First-principles data

- amorphous Al₂O₃ surface bearing 7.2 OH groups per nm², reaction [C2H5O]* + MoF6 → F* + [C2H5O]MoF5 at a full inhibitor layer of ethanol (bound by EtOH + OH* → C2H5O* + H2O; 5.4 per nm²), surface cell area 1.11 nm², p = 10 Pa: transition-state theory on optB88-vdW//r2SCAN+rVV10 (remark: not checked against measurements; a higher saddle may lie on the way; from a constrained structure, not a true saddle; one patch of a glass that a learned potential made; the slab has a lower form; with estimated vibrations) Arrhenius activation energy of the reaction from the adsorbed state (400 °C) 0.18 eV, log10 of the rate constant of the reaction from the adsorbed state in s⁻¹ (400 °C) 11.9, log10 of the reverse rate constant in s⁻¹ (400 °C) 3.5, log10 of the reaction probability per collision (400 °C) -2.5